1. free-standing (100) slab of nonpolar orthorhombic (Pbcn) ZrO2 with 6 cation layers, indexed on a 5.0 × 5.6 × 5.2 Å cell, with 1 × (O replaced by 2 F) on each face per 29 Å² cell: LDA on r2SCAN+rVV10 geometries (remark: not checked against measurements) E_rel of the parent crystal (reference: bulk monoclinic P21/c) 198.1 meV per cation